Calculated properties

Within r²SCAN+D3(BJ)-ATM, CsAuF6 [R-3] is found to have a volume of 17 Å³/atom.
ordered CdS0.25Se0.25Te0.5 [Amm2] was studied in Stillinger-Weber (force field), where its volume equals 30 Å³/atom.
Within vdW-DF2, Hg3SbAs2P3 [P31m] is found to have a volume of 32 Å³/atom.
NaAlZrO4 [I-4] was studied in HSE06, where its volume equals 17 Å³/atom.
Within r2SCAN, BaCaS2 [R-3m] is found to have a volume of 28 Å³/atom.
SrSc2HfO6 [P-3m1] was studied in PBEsol, where its volume equals 13 Å³/atom.
Within PBEsol, Nb4AuZnC2 [P-6m2] is found to have a volume of 14 Å³/atom.
Within PET-MAD-S 1.6 (machine-learned potential), Ta3Pt [Pm-3n] is found to have a volume of 17 Å³/atom.